Calculated properties

| compound | symmetry | case | functional | remark | result |
|---|---|---|---|---|---|
| Cu4Rh2Al9 | R3 | - | r2SCAN meta-GGA | - | mean density of states in a window of roughly ±0.4 eV centred on E$_{F}$ 0.213 states/eV per atom; enthalpy of mixing ΔH$_{mix}$ from the P$\bar{3}$m1 end members Cu$_{2}$Al$_{3}$ and Rh$_{2}$Al$_{3}$ -92.29 meV per atom |
| SrPtNiGa$_{2}$ | Cmme, no. 67 | point defect Cu$_{Ni}$, 1 in 6 | r2SCAN meta-GGA | - | mean density of states in a window of roughly ±0.4 eV centred on E$_{F}$ 0.489 states/eV per atom |
| BaNbP$_{2}$O$_{8}$ | C2/m, no. 12 | point defect O$_{i}^{×}$, 36-atom cell | HISS | - | mean density of states in a window of roughly ±0.4 eV centred on E$_{F}$ 0.108 states/eV per atom |
| Ag$_{2}$In | P$\bar{6}$m2, no. 187 | point defect Al$_{In}$ (site 1 of 3), 1 in 16 | r2SCAN+SOC | doubtful | mean density of states in a window of roughly ±0.4 eV centred on E$_{F}$ 0.244 states/eV per atom |